Computed values

According to LDA, BiGaNi2TiHf [#43] (remark: doubtful: it includes the strain energy of another functional's geometry) has an energy of mixing from Hf2Ni2GaBi and Ti2Ni2GaBi in the I-42d structure of 9.719 meV/atom.